Task: estimate the MACE-MPA-0 (machine-learned potential) result for Cl substituting for Se in wurtzite MgSe (space group P63mc) (1 in 18).
Answer: substitution energy E_sub 0.05 eV

Q: What does optB88-vdW give for monoclinic Zr2ScMg3 (space group C2/m, monoclinic)?
A: The density of states within about 0.4 eV of the Fermi energy is 0.928 states/eV per atom.

Task: estimate the DFT (r2SCAN) result for a neutral Pd-on-Zn antisite in ScPdAuZn (space group F-43m) (32-atom cell).
Answer: average outward displacement of the defect's nearest neighbors 0.084 Å and maximum host-atom displacement Δr_max 0.093 Å

Task: estimate the hybrid DFT (HSE06) result for the (001) surface of Al5S8 (space group F-43m) (4.9 Å film) (remark: doubtful: it includes the strain energy of another functional's geometry).
Answer: surface energy per unit area 0.12 J/m^2

Q: What does TM give for a neutral palladium antisite on the tellurium site (Pd_Te) in rhombohedral Pd3Te2 (space group R32, rhombohedral) (Pd-rich case, periodic cell with 35 atoms) (remark: doubtful: it includes the strain energy of another functional's geometry)?
A: The E_form is 2.28 eV.

Task: estimate the DFT (r2SCAN) result for gold at the silver position (Au_Ag) in tetragonal Ga2AgSe4 (space group P-42m, tetragonal) (1 out of 4).
Answer: substitution energy E_sub 0.36 eV

Task: estimate the DFT (r2SCAN) result for P substituting for Te (site 1 of 3) in La2SbTe3 (space group P4/nmm) (4.17% P).
Answer: lattice parameter a 4.462 Å, lattice parameter c 19.09 Å and atomic volume change ΔΩ/Ω_0 -0.951 %

Task: estimate the hybrid DFT (HSE06) result for orthorhombic HgZn2Co3Zr3 (space group Amm2, orthorhombic) (remark: doubtful: the cell isn't fully relaxed).
Answer: formation energy per atom -0.26 eV atom⁻¹

Task: estimate the DFT (r2SCAN) result for Zn substituting for Pt (next to 3 Ga, 4 Pt and 4 Y) in Y2Pt4InGa (space group P-3m1) (25% Zn).
Answer: lattice parameter a 4.502 Å, lattice parameter c 8.936 Å, mean distance between the dopant and its 11 nearest neighbours 2.912 Å and atomic volume change ΔΩ/Ω_0 0.755 %

Task: estimate the hybrid DFT (HSE06) result for the (110) surface of monoclinic ScBaTe3 (space group C2/m, monoclinic) (11.0-Å-thick slab) (remark: doubtful: it includes the strain energy of another functional's geometry).
Answer: surface energy per unit area 0.20 J/m^2

Task: estimate the hybrid DFT (HSE06) result for zinc at the copper position (Zn_Cu) in orthorhombic CuLaSrTe3 (space group Cmcm, orthorhombic) (1 out of 6).
Answer: calculated largest eigenvalue gap in the neighborhood of the Fermi level 1.348 eV and calculated electronic gap between occupied and empty levels 0.000 eV

Task: estimate the DFT (PBEsol) result for La substituting for Ba in BaPt3 (space group R-3m) (1 in 8).
Answer: density of states within about 0.4 eV of the Fermi energy 0.493 states/eV per atom

Task: estimate the DFT (r2SCAN) result for a neutral gallium vacancy defect (v_Ga) in tetragonal GaIrZr4 (space group I422, tetragonal) (periodic cell with 24 atoms).
Answer: density of states within about 0.4 eV of the Fermi energy 1.038 states/eV per atom

Q: What does DFT (PBEsol) give for the (11-20) surface of rhombohedral Cd5SSe3Te (space group R3m, rhombohedral) (6.5-Å-thick slab)?
A: The valence band maximum below the vacuum level is 5.57 eV.

Task: estimate the hybrid DFT (HSE06) result for a neutral native vanadium interstitial in triclinic VSc2MgO6 (space group P1, triclinic) (30-atom cell, μ_i = μ_i(pure element)).
Answer: E_form -1.49 eV

Q: What does LDA+SOC give for tetragonal ZrCo2Si2 (space group I4/mmm, tetragonal)?
A: The density of states within about 0.4 eV of the Fermi energy is 0.604 states/eV per atom.